First-principles data

formula & case & functional & remark & result \\
\hline
SiCl4* → SiCl3* + Cl* on the Ni-terminated δ-Ni2Si(100) surface (b < a < c setting) with 13.4 Si/nm² preadsorbed & 1.05 nm² of surface per periodic cell & rev-vdW-DF2 & the saddle is mainly another motion than the bond's breaking & TS Si···Cl distance (bond cleavage) 2.15 Å; TS imaginary mode frequency with a frozen slab (absolute value) 50 cm^-1; transition-state net Bader charge of the adsorbate -0.32 e; ZPVE correction to the forward barrier height -0.02 eV \\
SiHCl3(ads) → SiHCl2(ads) + Cl(ads) on TiSi2(111) (C54 phase, Si termination, F precoverage 13.2 nm⁻²) & 1.36 nm² of surface per periodic cell & rev-vdW-DF2 & the surface itself rearranges; counts from the reactant's rearranged layer; the search may have missed a lower arrangement of the layer; may include a further rebuilding of the surface; the layer is metastable; further bonds break past the saddle & TS Si···Cl distance (bond cleavage) 3.29 Å; TS imaginary mode frequency with a frozen slab (absolute value) 20 cm^-1; transition-state net Bader charge of the adsorbate -0.41 e; ZPVE correction to the forward barrier height -0.09 eV \\
SiH3Cl* → SiH3* + Cl* over Si-terminated TaSi2(10-12) in the presence of 7.9 CH3 per nm² & 1.53 nm² of surface per periodic cell & rev-vdW-DF2 & the layer has a lower arrangement that the search missed; the barrier may be far too high, as the path may not begin at the reactant's lowest pose; the saddle has no imaginary mode on a rigid slab; the surface itself rearranges; further bonds break past the saddle & TS Si···Cl distance (bond cleavage) 2.79 Å; transition-state net Bader charge of the adsorbate -1.10 e; ZPVE correction to the forward barrier height -0.04 eV \\
the reaction SiClCH3* → SiCH3* + Cl* on Si-terminated Mo5Si3(110) & - & rev-vdW-DF2 & - & TS Si···Cl distance (bond cleavage) 2.98 Å; TS imaginary mode frequency with a frozen slab (absolute value) 108 cm^-1; transition-state net Bader charge of the adsorbate -0.51 e; ZPVE correction to the forward barrier height -0.02 eV \\